* HfNb$_{2}$TiO$_{8}$ (Imm2, No. 44): hybrid DFT (HSE06) (remark: doubtful: it includes the strain energy of another functional's geometry) ΔE$_{f}$ -2.91 eV atom⁻¹
* Fe5As (Cmmm): DFT (r2SCAN) (remark: doubtful: it relaxed to a cell whose proportions differ from the given one's by over 8%) ΔE$_{f}$ -0.01 eV atom⁻¹
* Zr$_{2}$CoNi$_{3}$Ge$_{3}$ (Amm2, No. 38): rSCAN (remark: doubtful: it includes the strain energy of another functional's geometry) ΔE$_{f}$ -0.57 eV atom⁻¹
* Zn$_{3}$BPO$_{7}$ (Cm, No. 8): DFT (r2SCAN) ΔE$_{f}$ -2.15 eV atom⁻¹